First-principles data

With PBEsol on r2SCAN geometries, we obtain for Ti impurity in ZrB2 in P6/mmm (Δμi ≤ 0 and vacancy E_f ≥ 0 as the only bounds on the rich limits, no limits from other compounds) (remark: the same calculation in r2SCAN missed its lab check; may not be converged with the cell's size; this route is in doubt) an activation energy for Zr-vacancy-mediated diffusion at equilibrium under Zr-rich conditions, referenced to the most stable site of 11.63 eV and a B-rich equilibrium activation enthalpy of diffusion via V_Zr, with its most stable site as the zero of energy of 8.39 eV.